Q: What does DFT-PBEsol give for a single Ru adatom at a densely packed step edge of Cu(100) (remark: the same calculation in r2SCAN+rVV10 missed its lab check on barriers; the adatom is metastable, as it's lower once it enters or rearranges the surface)?
A: The terrace hopping barrier, upper terrace is 0.931 eV, the barrier to adatom hopping along the ascending step edge, on the lower terrace side is 0.480 eV, the E_hop for descent over the step (from the upper edge) is 1.572 eV, the Ehrlich–Schwöbel barrier via hopping (saddle-point energy at the step minus that on the terrace) is 0.688 eV, the downhill exchange barrier at the step, from the upper edge is 0.385 eV and the E_ES (exchange), descent saddle relative to terrace saddle is -0.499 eV.

Q: What does RPBE give for isolated Mo(ads) at step B (triangular microfacet) of Pt(111) (remark: the same calculation in r2SCAN+rVV10 missed its lab check on barriers; the adatom is metastable, as it's lower once it enters or rearranges the surface)?
A: The terrace hopping barrier, upper terrace is 0.340 eV, the barrier to adatom hopping along the ascending step edge, on the lower terrace side is 0.499 eV, the E_hop for descent over the step (from the upper edge) is 0.835 eV and the Ehrlich–Schwöbel barrier via hopping (saddle-point energy at the step minus that on the terrace) is 0.564 eV.

Task: estimate the DFT-PBEsol result for a single Ir adatom at an Co-substituted A-type step of Ir(111), with every second edge atom replaced by Co (remark: the same calculation in r2SCAN+rVV10 missed its lab check on barriers; the adatom is metastable, as it's lower once it enters or rearranges the surface; the added element's arrangement is assumed).
Answer: terrace hopping barrier, upper terrace 0.473 eV, barrier to adatom hopping along the ascending step edge, on the lower terrace side 1.467 eV, E_hop for descent over the step (from the upper edge) 0.758 eV, Ehrlich–Schwöbel barrier via hopping (saddle-point energy at the step minus that on the terrace) 0.008 eV, downhill exchange barrier at the step, from the upper edge 0.134 eV and E_ES (exchange), descent saddle relative to terrace saddle -0.616 eV

Task: estimate the RPBE result for the Ru monomer at an A step (square microfacet) on Ru(0001), with Ag at every third edge site (remark: the same calculation in r2SCAN+rVV10 missed its lab check on barriers; the adatom is metastable, as it's lower once it enters or rearranges the surface; the added element's arrangement is assumed).
Answer: terrace hopping barrier, upper terrace 0.923 eV, barrier to adatom hopping along the ascending step edge, on the lower terrace side 1.488 eV, E_hop for descent over the step (from the upper edge) 0.816 eV, Ehrlich–Schwöbel barrier via hopping (saddle-point energy at the step minus that on the terrace) 0.330 eV, downhill exchange barrier at the step, from the upper edge 0.490 eV and E_ES (exchange), descent saddle relative to terrace saddle 0.004 eV